compound; space group; case; theory; result; experiment
Ni2VAl; Fm-3m; (110) surface, no spin; r2SCAN meta-GGA; γ_surf 2.1 J m⁻²; -
Mg2ZnSe2S; Cmc21; -; r2SCAN meta-GGA; total magnetic moment per atom 0.0 μ_B/atom; -
tetragonal BeZnTe2; P-4m2; -; PBEsol, with HSE06's band energies; "share of electron resistivity from LA and TA phonon scattering (nearest 5%) 10 %; electron momentum relaxation time 56 fs; electron mobility along the highest-mobility axis (full matrix elements) 360 cm² V⁻¹ s⁻¹; magnitude of the thermoelectric power α for electron doping of 10¹⁸ cm⁻³ within that model 310 μV K⁻¹; conduction-band density-of-states mass from the HSE06 band structure 0.33 m_0; basal-plane electron mobility (tetragonal, trigonal or hexagonal crystal) 250 cm² V⁻¹ s⁻¹"; -
Mg2RhAg; P4/mmm; -; r2SCAN meta-GGA; atomic volume 16 Å^3/atom; -
γ-Ca2SiO4; Pnma; -; Boltzmann equation in r²SCAN; "proportion of κL due to wave-like phonon tunnelling at 300 K (Boltzmann equation, r2SCAN) 5.75 %; highest-to-lowest directional ratio of lattice thermal conductivity κl at 300 K obtained by solving the BTE with r2SCAN force constants 1.70; minimum principal component of κph(300 K) from the BTE at the r²SCAN level 5.24 W m-1 K-1; mean relative spectral width of the phonon modes at 300 K from Boltzmann transport theory at the r²SCAN level 1.45 %; Tr(κL)/3 at 300 K from DFT (r2SCAN) and the Boltzmann transport equation 7.42 W m-1 K-1"; -
tetragonal InPd2Dy2; P4/mbm; -; r2SCAN meta-GGA; "shear modulus of elasticity 35 GPa; Young modulus 95 GPa"; -
α-Ga2O3; R-3c; -; r²SCAN+U; "calculated density 6.46 g/cm3; E_compound − E_competing phases 18 meV/atom"; density 6.44 g/cm³ (α, X-ray density)
GeMoO4; C2/m; -; GGA-PBEsol; ΔHf -1.9 eV atom⁻¹; -